First-principles data

We ran r²SCAN0 on Ba2SrIn3Sn3H3 in R3 (remark: doubtful: it includes the strain energy of another functional's geometry) and found that its enthalpy of mixing ΔH$_{mix}$ from the P3m1 end members BaInSnH and SrInSnH is 0.418 meV per atom.
When a neutral missing nitrogen atom (v$_{\mathrm{N}}$) (next to 3 Mo and 3 W) in Ta$_{2}$W$_{2}$MoN$_{5}$ in P-6m2, no. 187 (40-atom host supercell, chemical potentials taken from the elemental phases) is calculated with r²SCAN, the formation energy E$_{f}$ is 0.2 eV.
When La$_{6}$AgGa(100) surface in I4/mmm, no. 139 (8.0 Å slab) is calculated with GGA-PBEsol, the calculated bandgap is 0.0 eV.
When Si substituting for As (site 3 of 3) in In6AlPAs6 in Imm2 (1 in 12) is calculated with GGA-PBEsol (remark: doubtful), the net μ$_{spin}$ per cell is 0.296 μB and the largest local spin magnetic moment μ$_{spin}$ is 0.040 μB.
When a substitutional selenium impurity at the iodine site (Se$_{\mathrm{I}}$) (site 2 of 2) in Cs$_{4}$AgI$_{3}$ in Cmmm, no. 65 (sublattice concentration 1/12) is calculated with HSE, the calculated widest DOS gap near the Fermi level E$_{F}$ is 2.445 eV, the calculated HOMO-LUMO gap is 0.000 eV, the net μ$_{spin}$ per cell is 1 μB and the largest local spin magnetic moment μ$_{spin}$ is 0.481 μB.
We ran MACE-MPA-0 (machine-learned potential) on Ta$_{7}$Cr$_{6}$(10-11) surface in R-3m, no. 166 (4.2 Å slab) and found that its surface formation energy is 2.6 J/m2.
We ran LAK on Li$_{2}$NiO$_{2}$(0001) surface in P-3m1, no. 164 (14.8 Å slab) (remark: doubtful: it includes the strain energy of another functional's geometry) and found that its surface formation energy is 0.5 J/m2.
When neutral antisite magnesium on the tin sublattice (Mg$_{\mathrm{Sn}}$) in MgPbSnSe$_{3}$ in P3m1, no. 156 (54-atom host supercell) is calculated with evGW0@PBEsol, the calculated widest DOS gap near the Fermi level E$_{F}$ is 0.630 eV and the calculated HOMO-LUMO gap is 0.630 eV.
We ran PBEsol+SOC on NaLiMgCoF6 in R3 and found that its largest local spin magnetic moment μ$_{spin}$ is 2.678 μB and its largest orbital moment magnitude on any atom is 0.163 μB.
When the (11-20) surface of Ba2AgSi in R3m (6.8 Å film) is calculated with MACE-MPA-0 (machine-learned potential), the surface formation energy is 0.5 J/m2.
We ran HSE on Al substituting for Ga (site 1 of 2) in monoclinic Ga2S3 in Cc (1 in 16) (remark: doubtful: it includes the strain energy of another functional's geometry) and found that its substitutional energy is -1.0 eV.
We ran r²SCAN on a substitutional zinc impurity at the copper site (Zn$_{\mathrm{Cu}}$) (site 1 of 2) in Cu$_{2}$NiSnO$_{4}$ in P2/m, no. 10 (sublattice concentration 1/8) (remark: doubtful: the moment doesn't fit the electron count, so bands are partly filled on this k-mesh) and found that its net μ$_{spin}$ per cell is 7.834 μB and its largest local spin magnetic moment μ$_{spin}$ is 1.658 μB.